Calculated properties

With HSE06 on r²SCAN+rVV10 geometries, we obtain for non-polar orthorhombic (Pbcn) HfO2 (clamped to the polar phase's (011) plane at +2% biaxial strain, in its own lowest orientation) (remark: not checked against measurements) a highest occupied energy level vs. that of the ferroelectric Pca2_1 film, aligned on the anions of -0.29 eV and a CBO with respect to the polar Pca21 film, aligned at the anions of 0.00 eV.

Calculations on an O atom (bonded to 2 In and 1 Ga at 1.88 to 2.13 Å) in amorphous In-Ga-Zn oxide (In:Ga:Zn = 4:1:1) (defect-free, quenched sample 1) with r²SCAN with semicore states (remark: such values missed their lab check; a learned potential made the glass) yield a nuclear quadrupole coupling constant C_Q of ¹⁷O of 4.54 MHz.